Simulation summary

CsTlTiCl5Br (space group #44) / SevenNet-0 (machine-learned potential) / E_form -1.65 eV per atom
MgTlSb (space group #129) / DFT-r2SCAN / E_form -0.31 eV per atom
MgZnCdSnSe4 (space group I-4) / DFT-r2SCAN / E_form -0.75 eV per atom
Zr4N (space group #65) / MS-PBEl / E_form -0.70 eV per atom